Relaxed structures from a DFT study of these cases:
- bulk wurtzite Al0.67Sc0.33N; ordered alloy with zigzag chains of the rarer cation, stress-free
- bulk bcc Mo; stress-free
- a shorted capacitor of wurtzite Al0.67Sc0.33N (0001) between Mo(110) electrodes; 8 cation planes thick, ordered alloy with zigzag chains of the rarer cation, bcc Mo strained to fit the film, single domain

They can include metastable forms, forms that only their symmetry keeps from distorting, and reference structures, such as a clean host or a free molecule. Many lattices were held, and may come from another functional. Learned potentials proposed many of the starting structures, and made any amorphous part.

A periodic stack of film and electrode (48 Al, 3 F, 60 Mo, 72 N and 24 Sc atoms), relaxed in r2SCAN+rVV10 with its third lattice vector free:
207
Lattice="5.6364 0 0 -2.8182 14.7152 0 -1.6992 2.1293 31.7893" pbc="T T T"
Al -0.04 6.548 0.012
N 2.89 1.818 1.791
N 0.036 3.106 1.818
N 3.02 11.649 1.795
N 0.173 12.864 1.774
N 0.084 6.646 1.88
N 2.893 7.973 1.855
N -0.111 9.779 2.039
N 2.654 14.741 2.036
N 2.614 4.876 2.079
Sc -0.865 14.676 2.246
Sc 1.997 9.819 2.288
Sc -0.932 4.898 2.372
Al -0.95 8.108 2.443
Al -0.877 11.469 2.449
Al 1.919 13.032 2.428
Al 4.646 1.681 2.465
Al 1.814 3.203 2.465
Al 1.845 6.564 2.496
N 4.579 1.781 4.326
N 1.749 3.084 4.33
N -1.024 8.011 4.327
N -0.994 11.576 4.313
N 1.819 12.911 4.297
N 1.786 6.668 4.367
N -0.776 14.687 4.431
N -0.818 4.889 4.528
N 2.057 9.802 4.47
Sc -0.03 9.787 4.81
Sc -2.863 14.709 4.786
Al 2.807 1.645 4.922
Al -0.018 3.21 4.95
Sc 2.728 4.871 4.854
Al -0.001 6.566 4.945
Al 2.837 8.123 4.931
Al 2.859 11.473 4.915
Al 0.037 13.028 4.905
N 2.887 1.753 6.799
N 0.07 3.11 6.823
N 0.075 6.665 6.823
N 2.901 8.023 6.816
N 2.919 11.581 6.794
N 0.099 12.925 6.781
N -2.96 14.705 6.938
N 2.661 4.88 7.015
N -0.13 9.796 6.983
Sc -0.888 4.887 7.347
Sc 1.951 9.81 7.336
Sc -0.888 14.687 7.33
Al 4.672 1.646 7.399
Al 1.853 3.194 7.42
Al 1.859 6.572 7.414
Al -0.951 8.124 7.41
Al -0.936 11.481 7.394
Al 1.876 13.034 7.387
N 4.598 1.745 9.276
N 1.781 3.091 9.297
N 1.785 6.669 9.295
N -1.026 8.024 9.29
N -1.017 11.589 9.275
N 1.795 12.938 9.265
N -0.808 4.882 9.527
N 2.025 9.811 9.502
N -0.808 14.694 9.466
Sc 2.724 4.875 9.82
Sc -0.074 9.812 9.815
Al 2.827 1.644 9.901
Al 0 3.175 9.896
Al 0.006 6.581 9.902
Al 2.831 8.114 9.886
Al 2.84 11.51 9.885
Al 0.023 13.032 9.898
Sc -2.883 14.7 9.853
N 2.911 1.739 11.774
N 0.079 3.06 11.769
N 0.089 6.684 11.784
N 2.915 8.008 11.756
N 2.919 11.624 11.757
N 0.108 12.937 11.773
N 2.649 4.862 12.002
N -0.15 9.822 11.985
N -2.957 14.7 11.998
Sc -0.859 4.858 12.225
Sc 1.975 9.827 12.225
Al 4.67 1.643 12.434
Al 1.846 3.147 12.387
Al 1.872 6.583 12.37
Al -0.957 8.129 12.374
Al -0.956 11.526 12.389
Al 1.869 13.031 12.433
Sc -0.872 14.693 12.36
N 4.583 1.744 14.316
N 1.768 3.027 14.265
N 1.802 6.692 14.251
N -1.037 8.032 14.256
N 2.075 9.841 14.345
N -1.031 11.641 14.265
N 1.789 12.921 14.315
N -0.774 4.837 14.367
N -0.787 14.695 14.493
Sc 2.753 4.831 14.609
Sc -0.017 9.859 14.637
Al -0.01 6.535 14.737
Al 2.809 8.179 14.822
Al 0.008 3.173 14.897
Al -2.789 11.485 14.917
Sc -2.87 14.694 14.869
Al 2.82 1.632 14.974
Al 0.018 13.042 14.956
N 0.033 6.629 16.581
N 2.625 4.839 16.696
N 2.861 8.065 16.741
N -0.119 9.846 16.714
N 0.059 3.098 16.812
N -2.72 11.563 16.836
N 0.088 12.931 16.848
N 2.881 1.751 16.887
Al 1.841 6.509 16.996
Al -0.919 8.166 16.991
N -2.979 14.699 16.986
Sc -0.974 4.886 17.213
Al 1.848 3.25 17.407
Sc 1.868 9.847 17.442
Al -0.899 11.428 17.417
Al -0.959 1.639 17.516
Al 1.881 13.042 17.507
Sc -0.914 14.675 17.541
F -1.627 6.126 18.722
F 1.46 6.345 18.741
F -0.357 8.289 18.704
Mo 0.865 12.289 20.138
Mo 1.947 14.714 20.096
Mo 2.866 2.389 20.203
Mo 0.106 2.473 20.216
Mo -1.945 12.278 20.227
Mo 0.031 9.88 20.293
Mo 0.989 4.874 20.436
Mo 2.725 9.883 20.446
Mo -0.891 14.672 20.39
Mo 3.776 4.828 20.465
Mo -1.045 7.357 20.494
Mo 1.99 7.409 20.554
Mo -2.847 13.479 22.412
Mo 0.987 15.936 22.433
Mo 1.903 3.646 22.494
Mo -0.924 3.651 22.505
Mo 0.933 8.58 22.546
Mo 1.869 11.042 22.491
Mo -0.908 11.062 22.459
Mo 0.02 13.488 22.451
Mo -1.881 15.947 22.455
Mo 0.016 6.114 22.568
Mo 2.839 6.123 22.622
Mo -1.829 8.603 22.582
Mo 2.837 2.442 24.729
Mo 0.036 2.451 24.712
Mo -2.813 9.824 24.734
Mo -1.888 12.278 24.675
Mo 0.928 12.276 24.71
Mo -3.778 14.722 24.675
Mo -0.943 14.71 24.689
Mo -1.841 4.88 24.787
Mo 0.965 4.89 24.777
Mo -0.901 7.363 24.804
Mo 1.924 7.365 24.779
Mo 0.001 9.824 24.752
Mo -0.963 11.037 26.915
Mo 1.856 11.053 26.884
Mo -2.882 13.51 26.872
Mo -1.916 15.908 26.93
Mo 0.921 15.926 26.911
Mo -0.881 3.661 27.006
Mo 1.915 3.666 26.983
Mo 2.91 6.109 27.035
Mo 0.093 6.152 27.037
Mo -1.804 8.602 27.006
Mo 1.031 8.589 26.976
Mo -0.056 13.481 26.966
Mo -2.226 12.478 28.997
Mo 2.749 2.54 29.056
Mo 2.188 7.316 29.147
Mo 0.147 9.752 29.084
Mo -0.972 14.714 29.126
Mo -0.014 2.254 29.187
Mo -1.639 4.801 29.182
Mo 1.014 4.933 29.229
Mo -0.888 7.423 29.222
Mo -2.791 9.992 29.224
Mo 0.6 12.067 29.286
Mo -3.992 14.691 29.259
N 2.71 3.992 30.878
N -2.609 13.765 30.851
N -0.157 5.147 31.041
N 0.195 15.059 31.027
N 0.008 8.782 31.079
N -2.714 10.13 31.279
N -2.62 7.064 31.411
N 0.431 11.959 31.503
N -2.533 16.81 31.53
Sc 3.858 2.202 31.639
Sc -1.675 11.9 31.631
Al 1.004 3.779 31.726
Sc 0.924 6.978 31.691
Al 1.232 13.622 31.741
Al -1.626 15.188 31.71
Al -1.874 5.386 31.768
Al 1.133 10.219 31.758

A periodic stack of film and electrode (48 Al, 3 F, 60 Mo, 72 N and 24 Sc atoms), relaxed in r2SCAN+rVV10 with its third lattice vector free:
207
Lattice="5.6364 0 0 -2.8182 14.7152 0 0.5631 3.6903 31.5174" pbc="T T T"
F 1.057 1.29 0.229
Al 0.224 3.016 0.17
F -1.741 13.685 0.163
F 4.631 4.338 0.487
N 3.023 1.846 1.73
N 0.032 6.652 1.664
N 2.811 8.045 1.719
N 2.863 11.566 1.732
N 0.112 12.945 1.695
N 0.218 3.024 2.036
N -0.139 9.795 2.085
N 2.683 4.977 2.153
N 2.567 14.691 2.191
Sc -0.966 14.775 2.187
Al 1.796 6.614 2.432
Al -1.012 8.1 2.361
Sc 1.934 9.823 2.431
Al -0.973 11.512 2.368
Al 1.827 13.009 2.433
Al 4.692 1.661 2.544
Al 1.977 3.235 2.513
Sc 4.801 4.859 2.467
N -1.112 7.986 4.247
N 1.693 6.74 4.293
N -1.093 11.607 4.252
N 1.724 12.857 4.296
N 4.595 1.782 4.399
N 1.835 3.133 4.39
N -0.8 14.724 4.391
N 1.984 9.801 4.54
N 4.836 4.894 4.6
Sc 2.735 14.67 4.725
Sc 2.72 4.946 4.827
Sc -0.137 9.804 4.771
Al 2.775 8.119 4.932
Al 2.79 11.485 4.934
Al -0.04 13.042 4.884
Al 2.82 1.652 4.959
Al 0.029 3.202 4.965
Al -0.043 6.605 4.955
N 2.87 1.746 6.834
N 0.071 3.105 6.837
N 0.051 6.705 6.816
N 2.87 8.015 6.798
N 2.866 11.58 6.8
N 0.037 12.929 6.767
N -0.203 9.807 6.941
N 2.646 14.691 6.943
N 2.634 4.906 6.993
Sc 4.732 4.891 7.295
Sc 1.886 9.802 7.291
Sc -0.928 14.698 7.333
Al 4.663 1.646 7.394
Al 1.848 3.212 7.418
Al 1.828 6.579 7.42
Al -0.995 8.136 7.413
Al -0.991 11.486 7.392
Al 1.82 13.037 7.378
N 4.589 1.758 9.285
N 1.774 3.119 9.301
N 1.75 6.681 9.288
N -1.068 8.029 9.288
N -1.064 11.587 9.273
N 1.746 12.93 9.261
N 4.809 4.893 9.465
N 1.975 9.804 9.464
N -0.834 14.708 9.481
Sc 2.726 4.902 9.806
Sc -0.111 9.807 9.812
Sc 2.72 14.699 9.815
Al 2.809 1.668 9.891
Al -0.015 3.212 9.884
Al -0.029 6.574 9.884
Al 2.786 8.123 9.884
Al 2.787 11.49 9.866
Al -0.023 13.031 9.885
N 2.868 11.598 11.746
N 2.883 1.768 11.776
N 0.06 3.115 11.771
N 0.046 6.672 11.761
N 2.86 8.015 11.758
N 0.057 12.937 11.762
N 2.642 4.903 11.977
N -0.191 9.8 11.972
N 2.653 14.707 11.968
Sc 4.732 4.892 12.303
Sc 1.917 9.806 12.257
Sc -0.902 14.714 12.312
Al 4.663 1.67 12.379
Al 1.839 3.214 12.374
Al 1.817 6.582 12.381
Al -1.003 8.103 12.365
Al -0.994 11.501 12.355
Al 1.832 13.034 12.374
N 4.546 7.991 14.24
N -1.071 11.608 14.224
N 4.597 1.761 14.258
N 1.772 3.112 14.255
N 1.723 6.689 14.266
N 1.749 12.938 14.252
N 2.002 9.801 14.397
N 4.81 4.887 14.473
N -0.822 14.724 14.503
Sc -0.106 9.795 14.67
Sc 2.707 4.91 14.767
Al 2.792 11.482 14.826
Sc 2.722 14.701 14.815
Al -0.004 3.207 14.87
Al -0.049 6.58 14.893
Al 2.781 8.124 14.854
Al -0.026 13.019 14.87
Al 0.01 16.409 14.879
N 0.092 3.089 16.74
N 2.87 11.577 16.694
N 0 6.703 16.796
N 2.845 8.024 16.753
N -0.191 9.791 16.763
N 0.055 12.895 16.751
N 0.132 16.53 16.767
N 2.576 4.919 16.901
N 2.666 14.685 17.007
Sc 1.875 9.819 17.248
Sc 4.692 4.868 17.314
Al -0.987 11.406 17.312
Sc -0.854 14.718 17.273
Al 1.863 3.233 17.365
Al 1.788 6.584 17.36
Al 4.624 8.202 17.365
Al 1.841 13.004 17.373
Al 1.908 16.377 17.415
Mo 1.93 4.919 19.744
Mo 2.703 14.684 19.661
Mo 0.821 2.503 19.898
Mo 3.648 2.464 19.928
Mo 0.008 7.283 19.89
Mo 2.84 7.452 19.881
Mo 0.859 9.843 19.979
Mo 3.758 9.883 19.963
Mo 1.837 12.227 20.004
Mo -0.969 12.31 19.969
Mo -0.064 14.711 20.045
Mo 4.68 4.885 20.081
Mo 2.745 3.676 22.072
Mo 5.624 3.689 22.099
Mo 0.941 6.146 22.072
Mo 3.7 6.145 22.096
Mo 1.854 8.593 22.094
Mo 4.682 8.583 22.099
Mo -0.029 11.046 22.143
Mo 2.805 11.032 22.132
Mo 0.932 13.521 22.127
Mo 3.694 13.498 22.119
Mo -1.043 15.928 22.069
Mo 1.841 15.958 22.077
Mo 1.84 4.917 24.337
Mo 4.642 4.908 24.317
Mo -0.027 7.353 24.33
Mo 2.794 7.368 24.323
Mo 0.92 9.813 24.345
Mo 3.739 9.815 24.346
Mo -0.959 12.289 24.341
Mo -0.056 14.725 24.313
Mo 2.784 14.729 24.347
Mo -1.922 17.183 24.317
Mo 0.89 17.166 24.292
Mo 1.846 12.273 24.357
Mo 2.759 3.705 26.538
Mo 2.839 11.078 26.545
Mo 1.797 15.934 26.502
Mo 5.576 3.658 26.561
Mo 0.876 6.118 26.556
Mo 3.75 6.144 26.572
Mo 1.831 8.572 26.551
Mo 4.661 8.585 26.572
Mo 0.008 11.054 26.586
Mo 0.929 13.5 26.567
Mo 3.715 13.499 26.563
Mo -0.996 15.946 26.556
Mo 1.942 4.738 28.692
Mo 0.996 9.833 28.65
Mo 3.676 9.808 28.721
Mo -1.963 17.133 28.693
Mo 4.684 4.917 28.769
Mo 2.623 7.325 28.77
Mo -0.084 7.394 28.833
Mo -0.803 12.313 28.775
Mo 1.989 12.265 28.837
Mo -0.168 14.748 28.773
Mo 2.584 14.735 28.792
Mo 0.969 17.161 28.76
N -0.411 9.226 30.029
N 3.502 3.907 30.347
N 2.316 16.414 30.389
N 2.257 10.544 30.524
N 5.169 5.923 30.581
N 2.574 13.545 30.783
N -0.425 15.109 30.835
N 2.401 7.208 30.908
N -0.558 11.878 30.86
Sc 5.605 3.775 31.228
Al 3.413 5.654 31.331
Al 0.497 10.416 31.282
Al 0.463 16.669 31.332
Sc 3.413 8.849 31.403
Al 3.329 11.936 31.362
Sc 0.572 13.484 31.417
Al 3.433 15.16 31.376
